| crystal | system | method | remark | result |
|---|---|---|---|---|
| Al substituted for Mo at the coincidence heterointerface between (110)-oriented tetragonal MoSi2 and (0001)-oriented β-Si3N4 | one solute atom per 0.53 nm², matched at 3:1 surface cells, rotated by 29.9°, Si3N4 strained by 3.1% and 2.8% | r2SCAN | not checked against measurements; an idealized interface, with no sites tried inside the Si3N4; the fracture surfaces are metastable; may not be fully relaxed; holds only for this coverage, as the guest rebuilds the face; includes a transfer of charge that parted faces wouldn't have | E_seg at the Si3N4 fracture surface vs. a bulk MoSi2 substitutional site (negative = bound) -4.23 eV |
| B in place of Si at the CSL interface of tetragonal MoSi2(110) with body-centered cubic Ta(110) | one solute atom per 1.06 nm², matched at 3:7 surface cells, rotated by 24.7°, Ta strained by 1.4% and -3.1% | r2SCAN | not checked against measurements; an idealized interface, with no sites tried inside the Ta; the conductor would break within itself first | E_seg,FS referenced to a substitutional solute in bulk MoSi2, solute on the Ta fracture surface, negative if attractive -0.73 eV |